DFT results

Within r²SCAN ΔSCF on r²SCAN+rVV10 geometries, a C atom (in C8H19MoN2O; bonded to 3 H and C; one of 6 alike) of the adsorbed product of the step O-Mo(NtBu)2(NMe2)* + H2O → O-Mo(NtBu)2(OH)* + HNMe2 (earlier: Mo(NtBu)2(NMe2)2 binds at O-H and loses NMe2 as HNMe2) on (101) surface of α-cristobalite SiO<sub>2</sub> with a single-silanol density of 4.9 nm⁻² (0.61 nm⁻² coverage) (remark: its lab check passed, but had no case like this; the product may have lower forms) is found to have a C 1s binding energy (referenced to the vacuum level of the adsorbate-free surface, calibrated to one measured line) of 290.12 eV.